First-principles data

Within HSE, the C vacancy near the interface of a SiO2 layer on 4H-SiC(1-100) (4-fold Si-coordinated site in 4H-SiC, 1.2 Å away from interface 2) (remark: one site in one model; the carrier is trapped on other atoms nearby; involves a charge that breaks a bond of the interface's own) is found to have a net spin magnetic moment in charge state -2 of 0.00 μ_B and a smallest Si-Si interatomic distance across the vacant site (charge state -2) of 2.55 Å.